Simulation summary

Q: What does DFT (r2SCAN) give for SrTeO3 (P21/c, no. 14)?
A: The ρ is 5.03 g cm⁻³ and the cohesive energy is 4.61 eV atom⁻¹.
Experiment gives SrTeO3 (phase not stated) a density of 4.82 g/cm³.

Task: estimate the DFT (r2SCAN) result for Cu2GeSe4 (I-42m, no. 121).
Answer: ρ 5.42 g cm⁻³, E_hull (compound itself excluded from the hull) 67 meV per atom, cohesive energy 3.33 eV atom⁻¹ and DOS at E_F 0.80 per eV per atom

Q: What does DFT (r2SCAN) give for Li3(N3)Br2 (C2/m, no. 12)?
A: The ρ is 2.89 g cm⁻³ and the E_hull (compound itself excluded from the hull) is 31 meV per atom.

Q: What does DFT (r2SCAN) give for Hg2Nb2O7 (Ima2, no. 46)?
A: The ρ is 8.02 g cm⁻³, the E_hull (compound itself excluded from the hull) is -13 meV per atom and the cohesive energy is 5.07 eV atom⁻¹.

Q: What does DFT (r2SCAN) give for Tm2Cd6Zn (P-1, no. 2)?
A: The ρ is 9.26 g cm⁻³, the E_hull (compound itself excluded from the hull) is 32 meV per atom and the DOS at E_F is 0.31 per eV per atom.

Q: What does r2SCAN+rVV10 give for Cs2PdS2 (Immm, no. 71)?
A: The ρ is 5.08 g cm⁻³, the E_hull (compound itself excluded from the hull) is -42 meV per atom and the cohesive energy is 3.52 eV atom⁻¹.

Task: estimate the DFT (r2SCAN) result for Zr2H (Pn-3m, no. 224).
Answer: ρ 6.05 g cm⁻³, E_hull (compound itself excluded from the hull) 33 meV per atom, cohesive energy 4.86 eV atom⁻¹ and DOS at E_F 0.78 per eV per atom

Task: estimate the DFT (r2SCAN) result for CaSiH (Cmcm, no. 63).
Answer: ρ 2.27 g cm⁻³, E_hull (compound itself excluded from the hull) 72 meV per atom, cohesive energy 3.51 eV atom⁻¹ and DOS at E_F 0.22 per eV per atom

Q: What does DFT (r2SCAN) give for LiPt2Cu (P2/m, no. 10)?
A: The ρ is 14.10 g cm⁻³, the E_hull (compound itself excluded from the hull) is 7 meV per atom, the cohesive energy is 4.64 eV atom⁻¹ and the DOS at E_F is 0.33 per eV per atom.

Q: What does rev-vdW-DF2 give for SeI2 (P42/mnm, no. 136)?
A: The ρ is 4.52 g cm⁻³ and the E_hull (compound itself excluded from the hull) is 110 meV per atom.

Q: What does DFT (r2SCAN) give for La5LuF18 (P1)?
A: The ρ is 6.31 g cm⁻³, the E_hull (compound itself excluded from the hull) is 19 meV per atom and the cohesive energy is 6.13 eV atom⁻¹.

Task: estimate the r2SCAN+D4 result for WSCl4 (I4, no. 79).
Answer: ρ 3.56 g cm⁻³ and E_hull (compound itself excluded from the hull) 17 meV per atom
Measurements on WSCl4 (P-1) find a density of 3.76 g/cm³ (single crystal, X-ray density, X-ray diffraction).

Q: What does DFT (r2SCAN) give for NaPtB (Cmce, no. 64)?
A: The ρ is 7.00 g cm⁻³, the E_hull (compound itself excluded from the hull) is 60 meV per atom, the cohesive energy is 4.62 eV atom⁻¹ and the DOS at E_F is 0.34 per eV per atom.

Q: What does r2SCAN+rVV10 give for Li2ZnGeO4 (Pc)?
A: The ρ is 4.21 g cm⁻³, the E_hull (compound itself excluded from the hull) is -21 meV per atom and the cohesive energy is 4.62 eV atom⁻¹.

Q: What does DFT (r2SCAN) give for Ba5Ac2Nb16O40 (Pm, no. 6)?
A: The ρ is 6.26 g cm⁻³, the E_hull (compound itself excluded from the hull) is 42 meV per atom, the cohesive energy is 6.72 eV atom⁻¹ and the DOS at E_F is 0.19 per eV per atom.

Q: What does r2SCAN+rVV10 give for Tl2TiCl6 (Fm-3m, no. 225)?
A: The ρ is 4.86 g cm⁻³, the E_hull (compound itself excluded from the hull) is -88 meV per atom and the cohesive energy is 3.62 eV atom⁻¹.

Q: What does DFT (r2SCAN) give for LuSn3 (Pm-3m, no. 221)?
A: The ρ is 8.74 g cm⁻³, the E_hull (compound itself excluded from the hull) is 113 meV per atom, the cohesive energy is 3.79 eV atom⁻¹ and the DOS at E_F is 0.55 per eV per atom.

Task: estimate the DFT (r2SCAN) result for ErScO3 (R3c, no. 161) (NM calculation).
Answer: ρ 6.84 g cm⁻³

Task: estimate the DFT (r2SCAN) result for δ-Ni2Al3.
Answer: ρ 4.87 g cm⁻³, E_hull (compound itself excluded from the hull) -25 meV per atom, cohesive energy 4.66 eV atom⁻¹ and DOS at E_F 0.23 per eV per atom
Experimentally, it has a density of 4.76 g/cm³ (hexagonal).

Q: What does r2SCAN+rVV10 give for Rb2SrCl4 (I4/mmm, no. 139)?
A: The ρ is 3.30 g cm⁻³ and the cohesive energy is 3.74 eV atom⁻¹.

Q: What does r2SCAN+rVV10 give for CsCl-type HgTe?
A: The ρ is 10.27 g cm⁻³, the E_hull (compound itself excluded from the hull) is 409 meV per atom, the cohesive energy is 1.38 eV atom⁻¹ and the DOS at E_F is 0.73 per eV per atom.
In the lab, HgTe (F-43m) shows a density of 8.079 g/cm³ (single crystal, 290 K) and a cohesive energy of 1.65 eV per atom.

Task: estimate the DFT (r2SCAN) result for LuZr2Be3B3 (P-6m2, no. 187).
Answer: ρ 6.32 g cm⁻³, E_hull (compound itself excluded from the hull) 116 meV per atom, cohesive energy 5.60 eV atom⁻¹ and DOS at E_F 0.38 per eV per atom

Q: What does DFT-PBEsol give for Hf4PdH2 (I4/mmm, no. 139)?
A: The ρ is 12.95 g cm⁻³ and the DOS at E_F is 0.70 per eV per atom.

Q: What does DFT-PBE give for Ba2CuN2 (I4/mmm, no. 139)?
A: The ρ is 5.58 g cm⁻³, the E_hull (compound itself excluded from the hull) is 87 meV per atom, the cohesive energy is 3.90 eV atom⁻¹ and the DOS at E_F is 0.54 per eV per atom.

Task: estimate the r2SCAN+rVV10 result for NaSrSb (Pnma).
Answer: ρ 4.08 g cm⁻³, E_hull (compound itself excluded from the hull) 7 meV per atom and cohesive energy 2.98 eV atom⁻¹

Q: What does DFT (r2SCAN) give for KTlSe (Pnma, no. 62)?
A: The ρ is 5.49 g cm⁻³, the E_hull (compound itself excluded from the hull) is 28 meV per atom and the cohesive energy is 2.69 eV atom⁻¹.

Q: What does DFT (r2SCAN) give for W4SnB2 (I4/mcm, no. 140)?
A: The ρ is 13.92 g cm⁻³, the E_hull (compound itself excluded from the hull) is 624 meV per atom, the cohesive energy is 6.39 eV atom⁻¹ and the DOS at E_F is 0.51 per eV per atom.

Task: estimate the optB86b-vdW result for TaS2 (R-3m, no. 166).
Answer: ρ 6.88 g cm⁻³, E_hull (compound itself excluded from the hull) 28 meV per atom and DOS at E_F 0.49 per eV per atom
Measurements on TaS2 (phase not stated) find a density of 6.86 g/cm³.

Task: estimate the DFT (r2SCAN) result for Ca2AlSi3 (Fmmm, no. 69).
Answer: ρ 2.49 g cm⁻³, E_hull (compound itself excluded from the hull) 68 meV per atom, cohesive energy 4.02 eV atom⁻¹ and DOS at E_F 0.41 per eV per atom

Q: What does optB86b-vdW give for Ca4Bi2Te3Br2 (P-3m1)?
A: The ρ is 5.02 g cm⁻³ and the E_hull (compound itself excluded from the hull) is 38 meV per atom.

Task: estimate the DFT (r2SCAN) result for BaMn2As2 (I4/mmm, no. 139).
Answer: ρ 5.64 g cm⁻³, E_hull (compound itself excluded from the hull) -184 meV per atom and cohesive energy 3.84 eV atom⁻¹

Q: What does DFT (r2SCAN) give for LiBe2BS4 (I-42m, no. 121)?
A: The ρ is 2.34 g cm⁻³, the E_hull (compound itself excluded from the hull) is 25 meV per atom and the cohesive energy is 4.44 eV atom⁻¹.